| crystal | system | theory | remark | result |
|---|---|---|---|---|
| gaseous Al(NH2) | name: amidoaluminium | B2GP-PLYP-D3(BJ)//ωB97X-D3(BJ) | not checked against measurements | adiabatic ionization potential 8.34 eV |
| gaseous CClI2 | name: chlorodiiodomethyl radical | r²SCAN-D4//ωB97X-D3(BJ) | - | adiabatic ionization potential 7.60 eV |
| gaseous Hdmamp | name: 1-dimethylamino-2-methyl-2-propanol | r²SCAN-D4//ωB97X-D3(BJ) | - | adiabatic ionization potential 7.16 eV |
| gaseous BClI | name: chloroiodoboron | PBE0-D3(BJ)//ωB97X-D3(BJ) | - | adiabatic ionization potential 7.12 eV |
| gaseous HOCO | name: hydroxyformyl radical | r²SCAN-D4//ωB97X-D3(BJ) | - | adiabatic ionization potential 8.12 eV |
| gaseous FeCl3 | name: iron trichloride | ωB97M-V//ωB97X-D3(BJ) | not checked against measurements; a ground state's spin is unsure; spin-contaminated | adiabatic ionization potential 11.18 eV |
| gaseous CF2CF2CFO | - | ωB97M-V//ωB97X-D3(BJ) | not checked against measurements | adiabatic ionization energy (rearranged cation) 8.73 eV |
| gaseous Ti(vinyl)3 | name: trivinyltitanium | ωB97M-V//ωB97X-D3(BJ) | not checked against measurements | adiabatic ionization potential 6.24 eV |
| gaseous CrBr3 | name: chromium tribromide | ωB97M-V//ωB97X-D3(BJ) | not checked against measurements; unsure, as CCSD(T) disagrees; a ground state's spin is unsure; spin-contaminated | adiabatic ionization potential 10.02 eV |
| gaseous GaF3(CO) | name: carbonyltrifluorogallium | r²SCAN-D4//ωB97X-D3(BJ) | not checked against measurements; DFT may falsely share the charge between the ion's pieces | adiabatic IE to a weakly bound cationic complex of fragments 12.04 eV |
| gaseous Si(SiH3)3 | name: tris(silyl)silicon | CCSD(T)//ωB97X-D3(BJ) | - | adiabatic ionization potential 7.26 eV |
| gaseous Ta(SiCl3)Cl3 | name: trichloro(trichlorosilyl)tantalum | ωB97M-V//ωB97X-D3(BJ) | not checked against measurements | adiabatic ionization energy (rearranged cation) 7.34 eV |
| gaseous [MgF2]2 | name: magnesium difluoride dimer | ωB97M-V//ωB97X-D3(BJ) | not checked against measurements | adiabatic ionization potential 11.94 eV; EA_vert 0.46 eV; EA_ad (rearranged anion structure) 1.25 eV; E(neutral) − E(anion) at the rearranged anion geometry 2.22 eV |
| gaseous Sc(NCO)2 | name: bis(isocyanato)scandium | ωB97M-V//ωB97X-D3(BJ) | not checked against measurements | adiabatic ionization potential 6.81 eV |
| gaseous NiCl2(PH3) | name: dichloro(phosphine)nickel | B2GP-PLYP-D3(BJ)//ωB97X-D3(BJ) | not checked against measurements; spin-contaminated | adiabatic ionization potential 9.37 eV |
| gaseous AuF2 | name: gold difluoride | ωB97M-V//ωB97X-D3(BJ) | not checked against measurements | adiabatic ionization potential 12.05 eV; EA_vert 4.07 eV; vertical photodetachment energy of the anion 4.45 eV |
| gaseous Ni(EtCp) | name: (ethylcyclopentadienyl)nickel | CCSD(T)//ωB97X-D3(BJ) | a ground state's spin is unsure | adiabatic ionization potential 6.69 eV |
| gaseous AlHEt | name: ethylhydridoaluminium | B2GP-PLYP-D3(BJ)//ωB97X-D3(BJ) | - | adiabatic ionization potential 6.47 eV |
| gaseous Os(OH)2 | name: dihydroxoosmium | B2GP-PLYP-D3(BJ)//ωB97X-D3(BJ) | not checked against measurements; a ground state's spin is unsure | adiabatic ionization potential 7.96 eV |
| gaseous W(CO)2(N2) | name: dicarbonyl(dinitrogen)tungsten | ωB97M-V//ωB97X-D3(BJ) | not checked against measurements; unsure, as CCSD(T) disagrees | adiabatic ionization potential 7.19 eV |
| gaseous BHBr | name: bromohydridoboron | CCSD(T)//ωB97X-D3(BJ) | - | adiabatic ionization potential 7.44 eV |
| gaseous SiMe2(dmae) | name: (2-dimethylaminoethoxo)dimethylsilicon | ωB97M-V//ωB97X-D3(BJ) | not checked against measurements | adiabatic ionization potential 3.69 eV |
| gaseous BCl2I | name: dichloroiodoborane | r²SCAN-D4//ωB97X-D3(BJ) | - | adiabatic ionization potential 9.60 eV |
| gaseous PtF | name: platinum monofluoride | B2GP-PLYP-D3(BJ)//ωB97X-D3(BJ) | not checked against measurements; includes a large, rough spin-orbit shift; a ground state's spin is unsure | adiabatic ionization potential 9.95 eV |